Task: estimate the r²SCAN result for N_O (next to 6 Cd) in Cd4HgO5 [C2/m] (1 in 15).
Answer: density of states N(E) averaged over approximately E_F ± 0.4 eV 0.298 states/eV per atom

Q: What does GGA-PBEsol give for La_Ba in BaGa4 [I4/mmm] (1 in 5)?
A: The density of states N(E) averaged over approximately E_F ± 0.4 eV is 0.268 states/eV per atom.

Task: estimate the DFT-LDA result for a neutral Sn vacancy in Sr2SnSb2 [P4/mbm] (30-atom cell).
Answer: density of states N(E) averaged over approximately E_F ± 0.4 eV 0.447 states/eV per atom

Q: What does r²SCAN+SOC give for Sr2Zn3Al4Si [P-4m2]?
A: The density of states N(E) averaged over approximately E_F ± 0.4 eV is 0.301 states/eV per atom.

Q: What does GGA-PBEsol give for Cr_Fe in FePt2Zn [P4/mmm] (1 in 8) (remark: doubtful)?
A: The density of states N(E) averaged over approximately E_F ± 0.4 eV is 0.534 states/eV per atom, the spin polarization around the Fermi energy is -41.96 %, the total magnetization of the cell is 20.95 Bohr magnetons and the maximum spin magnetic moment on a single atom is 3.024 Bohr magnetons.

Task: estimate the r²SCAN+SOC result for I_Te in PdTe2 [P-3m1] (5.56% I).
Answer: density of states N(E) averaged over approximately E_F ± 0.4 eV 0.481 states/eV per atom

Q: What does r²SCAN give for neutral In_Ti in C2In2TiV3 [P3m1] (32-atom cell)?
A: The density of states N(E) averaged over approximately E_F ± 0.4 eV is 0.606 states/eV per atom.

Task: estimate the GGA-PBEsol result for neutral Vac_In in HfInPd6 [P4/mmm] (32-atom cell).
Answer: density of states N(E) averaged over approximately E_F ± 0.4 eV 0.676 states/eV per atom